When amorphous 41.9Al2O3-45SiO2-13.2Li2O (mol%) is calculated with r²SCAN+rVV10 (remark: a learned potential made the glass), the gravimetric density is 2.675 g/cm³, the modulus of elasticity in tension is 97.4 GPa, the average cation CN is 4.16, the mean bond length is 1.781 Å and the per-atom formation energy is -3.03 eV per atom.
We ran r²SCAN+rVV10 on amorphous 60.5ZnO-16.3In2O3-23.3WO3 (mol%) (remark: a learned potential made the glass) and found that its gravimetric density is 6.517 g/cm³, its modulus of elasticity in tension is 85.8 GPa, its average cation CN is 4.95, its mean bond length is 2.023 Å and its per-atom formation energy is -1.85 eV per atom.
When amorphous Ge25Sb20Te41Se14 is calculated with r²SCAN+rVV10 (remark: a learned potential made the glass), the gravimetric density is 5.508 g/cm³, the modulus of elasticity in tension is 23.9 GPa, the average coordination number Z is 2.79, the mean bond length is 2.725 Å and the per-atom formation energy is -0.0137 eV per atom.
When amorphous 50Nb2O5-27La2O3-23Al2O3 (mol%) is calculated with r²SCAN+rVV10 (remark: a learned potential made the glass), the gravimetric density is 4.902 g/cm³, the modulus of elasticity in tension is 84.7 GPa, the average cation CN is 5.88, the mean bond length is 2.126 Å and the per-atom formation energy is -3.19 eV per atom.
We ran r²SCAN+rVV10 on amorphous Sb35Si14In7Se44 (remark: a learned potential made the glass) and found that its gravimetric density is 4.849 g/cm³, its modulus of elasticity in tension is 22.8 GPa, its average coordination number Z is 2.85, its mean bond length is 2.604 Å and its per-atom formation energy is -0.221 eV per atom.
We ran r2SCAN on amorphous W50B27Ta15Si8 (remark: a learned potential made the glass) and found that its gravimetric density is 15.19 g/cm³, its average coordination number Z is 11.5, its mean bond length is 2.682 Å and its per-atom formation energy is 0.00305 eV per atom.
When amorphous 47.6Nb2O5-42.9Ta2O5-9.5HfO2 (mol%) is calculated with r²SCAN+rVV10 (remark: a learned potential made the glass), the gravimetric density is 5.675 g/cm³, the modulus of elasticity in tension is 74.9 GPa, the average cation CN is 5.58, the mean bond length is 1.959 Å and the per-atom formation energy is -2.95 eV per atom.
When amorphous Ga13Se87 is calculated with r²SCAN+rVV10 (remark: a learned potential made the glass), the gravimetric density is 4.384 g/cm³, the modulus of elasticity in tension is 16.3 GPa, the average coordination number Z is 2.36, the mean bond length is 2.388 Å and the per-atom formation energy is -0.123 eV per atom.
We ran r²SCAN+rVV10 on amorphous Zn56Ge28W16 oxide (remark: a learned potential made the glass) and found that its gravimetric density is 5.508 g/cm³, its modulus of elasticity in tension is 68.7 GPa, its average cation CN is 4.46, its mean bond length is 1.903 Å and its per-atom formation energy is -1.81 eV per atom.
When amorphous 58.2SiO2-21.3La2O3-20.6Al2O3 (mol%) is calculated with a learned potential, the specific mass is 3.817 g/cm³, the number density of atoms is 70.41 atoms/nm³ and the average cation coordination is 5.032.
We ran r²SCAN+rVV10 on amorphous Ge15Sb15Se70 (remark: a learned potential made the glass) and found that its gravimetric density is 4.548 g/cm³, its modulus of elasticity in tension is 14.2 GPa, its average coordination number Z is 2.50, its mean bond length is 2.474 Å and its per-atom formation energy is -0.149 eV per atom.
We ran r²SCAN+rVV10 on amorphous As50Sb13Te37 (remark: a learned potential made the glass) and found that its gravimetric density is 5.435 g/cm³, its modulus of elasticity in tension is 22.5 GPa, its average coordination number Z is 2.72 and its per-atom formation energy is 0.0948 eV per atom.
When amorphous 42.9Al2O3-48.6MgO-8.6TiO2 (mol%) is calculated with a learned potential, the specific mass is 2.960 g/cm³, the number density of atoms is 85.70 atoms/nm³ and the average cation coordination is 4.547.
We ran r²SCAN+rVV10 on amorphous 57.1TiO2-28.6HfO2-14.3La2O3 (mol%) (remark: a learned potential made the glass) and found that its gravimetric density is 5.952 g/cm³, its modulus of elasticity in tension is 111 GPa, its average cation CN is 6.27, its mean bond length is 2.156 Å and its per-atom formation energy is -3.57 eV per atom.
We ran r²SCAN+rVV10 on amorphous Al42Y25Si20B13 oxide (remark: a learned potential made the glass) and found that its gravimetric density is 3.428 g/cm³, its modulus of elasticity in tension is 104 GPa, its average cation CN is 4.68, its mean bond length is 1.911 Å and its per-atom formation energy is -3.24 eV per atom.
We ran r²SCAN+rVV10 on amorphous Hf0.95Al0.05O0.79N0.79 (remark: a learned potential made the glass) and found that its gravimetric density is 9.738 g/cm³, its modulus of elasticity in tension is 166 GPa, its average cation CN is 5.78, its mean bond length is 2.124 Å and its per-atom formation energy is -2.66 eV per atom.